formula	space group	system	method	result
orthorhombic Ti₃HfCN₃	Amm2, No. 38	Zr substitutional on Ti (Zr_Ti) (next to 1 C and 5 N), 8.33% Zr	mTASK	density of states within about 0.4 eV of the Fermi level 0.313 states/eV per atom
Zr2Pt2Se7Te	P3m1	Sc substituting for Zr (site 1 of 2), 1 in 6	OFR2	density of states within about 0.4 eV of the Fermi level 0.167 states/eV per atom
monoclinic FeRuP₂	C2, No. 5	-	r²SCAN	density of states within about 0.4 eV of the Fermi level 0.518 states/eV per atom; shear modulus (Hill average) 64.85 GPa; Young's modulus (Hill average) 176.5 GPa; energy of mixing from RuP and FeP in the Immm structure 47.73 meV/atom; Poisson's ratio (Hill average) 0.361; longitudinal speed of sound in a polycrystal 6.434 km/s
VSnS3Te	P3m1	neutral S interstitial, 24-atom cell	rVV10	density of states within about 0.4 eV of the Fermi level 0.473 states/eV per atom; spin polarisation near the Fermi level 52.64 %; net spin moment of the cell 6.206 μB; largest spin moment on one atom 1.535 μB
rhombohedral Ca₂RuZn₃	R3̄m, No. 166	neutral H interstitial (Hᵢ), 24-atom cell	SG4	density of states within about 0.4 eV of the Fermi level 0.496 states/eV per atom
NbMo3C2N2	P-6m2	neutral C vacancy, 32-atom cell	r2SCAN+D3(BJ)	density of states within about 0.4 eV of the Fermi level 0.314 states/eV per atom
monoclinic Y₂OsNiSi₄	Pm, No. 6	-	r²SCAN	density of states within about 0.4 eV of the Fermi level 0.435 states/eV per atom
hexagonal ScTiNi	P6̄2m, No. 189	vanadium substitutional on Ti, 1 in 9	r2SCAN+rVV10	density of states within about 0.4 eV of the Fermi level 0.741 states/eV per atom; spin polarisation near the Fermi level 1.07 %; net spin moment of the cell 1.053 μB; largest spin moment on one atom 1.527 μB
Y2Ag2Mg3	C2/m	-	PBEsol	density of states within about 0.4 eV of the Fermi level 0.665 states/eV per atom; shear modulus (Hill average) 26.26 GPa; Young's modulus (Hill average) 68.50 GPa; highest zone-centre vibration of the computed cell 272.5 cm⁻¹; Poisson's ratio (Hill average) 0.304; longitudinal speed of sound in a polycrystal 4.372 km/s
tetragonal CoPd₆Zn	P4/mmm, No. 123	neutral Zn monovacancy (V_Zn), 32-atom cell	r2SCAN+rVV10	density of states within about 0.4 eV of the Fermi level 0.905 states/eV per atom; spin polarisation near the Fermi level -25.05 %; largest spin moment on one atom 2.349 μB
HfMnIr2Co2Al2	P-4m2	-	vdW-DF-C09	density of states within about 0.4 eV of the Fermi level 0.339 states/eV per atom; spin polarisation near the Fermi level 31.17 %; largest spin moment on one atom 3.130 μB
AlB2-type ZrB2	P6/mmm	-	OFR2	density of states within about 0.4 eV of the Fermi level 0.104 states/eV per atom
La2BiO2	I4/mmm	-	MGGAC	density of states within about 0.4 eV of the Fermi level 0.160 states/eV per atom
tetragonal W₁₆Ge₄GaSi₂₇	I4mm, No. 107	-	r²SCAN	density of states within about 0.4 eV of the Fermi level 0.159 states/eV per atom
monoclinic TaOs	C2/c, No. 15	-	PBEsol	density of states within about 0.4 eV of the Fermi level 0.638 states/eV per atom
rhombohedral Sc₂SnAs	R3̄m, No. 166	Ti substitutional on Sc (Ti_Sc), 1 in 14	r2SCAN+SOC	density of states within about 0.4 eV of the Fermi level 0.406 states/eV per atom